Computed values

compound; space group; system; method; remark; result
Ge-doped o-ZrO2 (Pca2₁) at 12.5% cation substitution with clustered dopants; -; stress-free, Zr28Ge4O64 cell; DFT (LDA); not checked against measurements; calculated energy gap (counting any defect levels) 3.6 eV
H* on Ir(111) with 23.3 pre-adsorbed B* per nm²; -; 1.03 nm² cell; RPBE//rev-vdW-DF2; "the same calculation in rev-vdW-DF2 missed its lab check on clean surfaces; the search may have missed a lower arrangement of the layer"; "formation energy referenced to gas-phase H2 -0.66 eV; adsorption energy penalty vs. the clean surface (positive = weaker binding) -0.29 eV"
amorphous InGaZnO4 quenched at 270 K/ps; -; O atom (bonded to 1 In, 2 Ga and 1 Zn at 1.91 to 2.42 Å), defect-free, quenched sample 7; r2SCAN with semicore states; "such values missed their lab check; a learned potential made the glass"; NQCC C_Q for ¹⁷O -2.59 MHz
Mg adatom on a free-standing 1T-HfSe2 monolayer containing a single top-layer Se vacancy; -; where it lands from below; r2SCAN+rVV10; this method missed its lab check; out-of-plane position relative to the sheet centre plane -2.57 Å
amorphous Ga2O3 (a-Ga2O3); -; O atom (bonded to 3 Ga at 1.87 to 1.93 Å) (the lower in coupling of 2 such), defect-free, quenched sample 4; DFT-r2SCAN; "such values missed their lab check; a learned potential made the glass"; "NQCC C_Q for ¹⁷O 3.87 MHz; asymmetry parameter η of the electric field gradient tensor 0.76"
Al(CH3CH(CH2)CH3)2Br adsorbed on Al-terminated γ-TiAl(110); -; -; optB88-vdW//rev-vdW-DF2; "the same calculation in rev-vdW-DF2 missed its lab check; some starts fell apart, so it may be short-lived"; "energy of adsorption (negative = exothermic) -1.58 eV; reaction energy to form it from solid aluminum and gaseous HBr, CH4 and H2 2.19 eV"
Lu7Te; Cmcm; r2SCAN structure, axes a < b < c; LAK; a lower, magnetic state may exist; "(ρ₀λ)_a, constant mean free path 12.0 ×10⁻¹⁶ Ω m²; ρλ along the b axis at constant λ 73.7 ×10⁻¹⁶ Ω m²; resistivity–mean free path product for transport along c, constant-λ approximation 69.8 ×10⁻¹⁶ Ω m²; ρ·λ (constant-MFP model, with ρ taken as 3/Tr σ) 26.9 ×10⁻¹⁶ Ω m²"
reaction of [B(HO2)(OH)3]⁻ with H2O2 in water to give [B(HO2)2(OH)2]⁻ and H2O; -; ligand, in any protonation state: peroxide; DLPNO-CCSD(T)/CBS//B3LYP-D4 plus ωB97M-V/SMD solvation with no outer waters; not checked against measurements, and ωB97M-V/SMD's mean absolute error on binding constants is 8.1 log units; base-10 logarithm of the equilibrium constant at 25 °C 1.2
non-polar orthorhombic (Pbcn) Hf0.5Zr0.5O2 with Sn on 6.25% of the cation sites and uncompensated vacancies on 3.12% of the O sites; -; stress-free, one quasi-random Hf15Zr15Sn2O62 cell; r2SCAN+rVV10; not checked against measurements; energy referenced to the polar Pca21 structure 112.5 meV per formula unit
gas-phase dissociation SiMe2(SiH3) → SiMe2 + SiH3; -; -; PBE0-D3(BJ)//ωB97X-D3(BJ); not checked against measurements; BDE at 0 K 2.46 eV
BeO; P63mc; I2 stacking fault on (0001), under 3% compressive strain along the plane's normal, counting the work against that constant stress, repeated every 51 Å; DFT-r2SCAN; not checked against measurements; "calculated bandgap narrowing 0.305 eV; valence band edge shift with respect to the perfect crystal 0.042 eV; E_CBM − E_CBM(perfect crystal) -0.263 eV"
otherwise H-saturated Si(110) surface; -; band of the antisymmetric deformation of SiH3 bonded to Si (2 modes per cell) at the reacting site after the step Si2H6(g) → Si2H5* + H* (at two bonded surface atoms (bare Ge and bare Ge)), 1.3 nm² cell; DFT-PBEsol; "not checked against measurements; the product may have lower forms; rough, from few k-points"; IIR per cell (in-plane, x + y) 65 km/mol
Zr4CuP; P4/mcc; r2SCAN structure; HSE06 + Boltzmann transport with a constant relaxation time; the same calculation in r2SCAN missed its lab check on Hall coefficients for a constant mean free path; "normal Hall coefficient at 295 K (low field along a, negative for n-type conduction) 0.953 ×10⁻¹⁰ m³/C; low-field ordinary RH (295 K, H ∥ c) 1.05 ×10⁻¹⁰ m³/C; low-field ordinary Hall constant at 295 K, averaged over field directions (positive if hole-like) 0.984 ×10⁻¹⁰ m³/C"
initial complex formed between WOF4 and HCOOH in the gas phase before protolytic cleavage to WO(HCOO)F3 and HF; -; singlet; r2SCAN-D4//ωB97X-D3(BJ); not checked against measurements; ΔH_298 with respect to the isolated reactants -86.6 kJ/mol
1,2,4-triazole adsorbed on bare W(110); -; coverage 0.88 per nm², intact; vdW-DF2; the same calculation in r2SCAN+rVV10 missed its lab check; adsorption energy, defined as E(adsorbate/surface) − E(surface) − E(free adsorbate) -1.05 eV
breaking of the Si–O bond in the SiO2 model compound Si(OH)3-OSiH3 by HF combined with HCl under aqueous conditions; -; 3 further explicit waters, etchant at 1 mol/L, its parts already together, associative path; ωB97M-V/SMD//B3LYP-D4; "this method missed its lab check; in ωB97M-V/SMD it lies below a neighboring minimum, so is no barrier from that side"; Gibbs energy ΔG of the Si–O bond-breaking transition state TS3 at 25 °C referenced to infinitely separated reactants 30.5 kJ/mol
reaction CF3Cl(g) + e⁻ → CF3⁺(g) + Cl(g) + 2e⁻; -; -; ωB97M-V//ωB97X-D3(BJ); -; thermodynamic energy threshold E_thr at 0 K 12.68 eV
aqueous cleavage of the Si-O bond of SiF2-O in the ring SiF2O(SiH2O)2 (a cluster model of strained SiO2) by HF with H3O⁺; -; 3 further explicit waters, etchant at 1 mol/L, its parts already together, associative path; r2SCAN-D4/SMD//B3LYP-D4; this method missed its lab check; "free energy of activation ΔG_act (25 °C, max. rise from reactants or any prior minimum) 60.5 kJ/mol; log10 of the per-bond transition state theory rate in s⁻¹ at 25 °C with 1 M preformed etchant complex 2.2"
amorphous HfO2 film surface with an areal OH density of 6.7/nm²; -; reaction O-H* + Ru(PhEt)(Et-chd) → O-Ru(Et-chd)(PhEt·H)* (Ru(PhEt)(Et-chd) = (1-ethyl-1,4-cyclohexadiene)(ethylbenzene)ruthenium), 1.19 nm² cell, gas at 10 Pa; transition-state theory on HSE06-D3(BJ)//r2SCAN+rVV10; "r2SCAN+rVV10 missed its lab check on sticking probabilities; a lower path may exist; crowded by its periodic images; one patch of a glass that a learned potential made; the product can fall back, so it assumes a further step that takes 1 s; with estimated vibrations"; "base-10 logarithm of the per-site net rate in s⁻¹ at 150 °C, assuming no competing reactions -15.0; base-10 logarithm of the per-site net rate in s⁻¹ at 250 °C, assuming no competing reactions -12.7; base-10 logarithm of the per-site net rate in s⁻¹ at 350 °C, assuming no competing reactions -13.1; base-10 logarithm of the per-site net rate in s⁻¹ at 450 °C, assuming no competing reactions -13.5"
amorphous hydrogenated silicon carbonitride (a-SiCN:H) containing 39 at.% hydrogen (Si36N22C28H54 model); -; reaction Si-H + CH3OH → Si-OCH3 + H2 of one molecule with one Si-H bond, at one 1.49 Å bond picked for a low transition state, with the attacked Si bonded to 1 H, 2 N and 1 C, and the leaving H to 1 Si; rev-vdW-DF2 on r2SCAN+rVV10 geometries; "not checked against measurements; the glass is a bond-switching model"; energy of the molecular precursor state relative to the gas-phase molecule plus the empty glass -0.58 eV
SiBrCl(a) → SiBr(a) + Cl(a) on the Si-terminated (112) face of the tetragonal polymorph of MoSi2; -; -; optB88-vdW//rev-vdW-DF2; the same calculation in rev-vdW-DF2 missed its lab check; forward activation barrier from the adsorbed reactant 0.31 eV
surface step CH3CH(ads) → CH3C(ads) + H(ads) on CsCl-structured RuSi(110) with mixed Ru/Si termination; -; -; RPBE//rev-vdW-DF2; -; forward activation barrier from the adsorbed reactant 0.21 eV
bare Rh(111); -; "reaction BuSH → SBu* + H* (by S-H scission; BuSH = butanethiol), 0.99 nm² cell"; r2SCAN+rVV10; "this method missed its lab check on barriers; r2SCAN+rVV10's magnetism here may be an artefact"; "activation energy Ea referenced to the adsorbed state 0.18 eV; transition-state energy referenced to the reactants at infinite separation -1.78 eV"
low quartz (SiO2); -; platinum interstitial (Pt_i), net spin 1 μB at charge -1 and 0 μB at charge -2, in a metastable form at charge -2; HISS + one-dimensional multiphonon theory with HSE06 coupling; "one charge is never the lowest (negative U); the repulsion is overstated; such values missed their lab check badly, and real capture can be far faster"; σn (direct multiphonon, 300 K, q = -1) 3.4e-18 cm²
wurtzite GaN with Mg on 8.33% of the cation sites and Zr on 8.33% of the cation sites; -; (0001) film at 0% biaxial strain, one quasi-random Ga40Mg4Zr4N48 cell, single domain; DFT-r2SCAN; not checked against measurements; "elastic stiffness constant C11 318 GPa; elastic stiffness constant C12 132 GPa; elastic stiffness constant C13 103 GPa; elastic stiffness constant C33 319 GPa; elastic stiffness constant C44 85 GPa"
Si0.5Ge0.5(100)-(2×1), with one H on each dimer atom; -; reaction Ge-H* + BuSH → Ge-SBu* + H2 (BuSH = butanethiol), 1.22 nm² cell; rev-vdW-DF2//r2SCAN+rVV10; "not checked against measurements; one random arrangement of the alloy"; "E(adsorbed products) − E(separated reactants) -0.66 eV; reaction energy from the separated reactants to the separated products -0.62 eV; ΔE_des (gaseous product) 0.04 eV"
4H-SiC; -; boron interstitial (B_i), 4H polytype, charge +1; DFT-PBEsol; from a small supercell, whose images affect the defect strongly; "on-site force constant of B along the softest direction 9.1 eV/Å²; on-site force constant of B along the intermediate principal axis 13.4 eV/Å²; on-site force constant of B along the stiffest direction 13.4 eV/Å²"
SiH2(NMe2)2 adsorbed on fluorinated α-Al2O3(0001), with 15.3 bridging F per nm²; -; coverage 0.73 per nm², intact; HSE06-D3//r2SCAN+rVV10; not checked against measurements; adsorption energy, defined as E(adsorbate/surface) − E(surface) − E(free adsorbate) -0.49 eV
heavily Sn-doped Si3Ge (P-4m2) with 2.08% substitution on the Ge sublattice (2.5×10²⁰ cm⁻³); -; ordered alloy, periodic array of neutral dopants, at the undoped r2SCAN lattice, no spin-orbit coupling; LAK on r2SCAN geometries; not checked against measurements; impurity scattering potential for electrons (rms matrix element times cell volume) at q = 0.38 Å⁻¹ and 0.18 eV from the conduction band edge 16 eV Å³
the gas-phase silylation MoH2Cp2 + SiH2Cl2 → MoH(SiHCl2)Cp2 + H2; -; -; PW6B95-D3(BJ)//ωB97X-D3(BJ); not checked against measurements; reaction enthalpy ΔHr (298 K) -75.9 kJ/mol
In on Ga's site in free-standing monolayer GaS; -; -; r2SCAN+rVV10; not checked against measurements; neutral-defect formation energy with μ_In and μ_Ga from solid In and solid Ga 0.31 eV
rutile TiO2 with 2 Sc_Ti and 1 V_O per 16-f.u. cell; -; lowest arrangement found, stress-free, space group P1, the ideal rutile cell's axes a ≤ b; DFT-PBEsol; "not checked against measurements; the rutile cell can't hold a distortion that may lower it; undoped rutile TiO2 comes out much too soft; includes local shifts around the defects"; "polar displacement parallel to a averaged over titanium sites 0.041 Å; average Ti polar off-centering along b 0.041 Å; mean polar off-centring of titanium along the c axis 0.013 Å"